DFT results

- Ba3Sr2Ti5O15 [C2/m]: DFT-r2SCAN lattice constant a 16.828 Å, lattice constant b 5.615 Å, lattice constant c 6.877 Å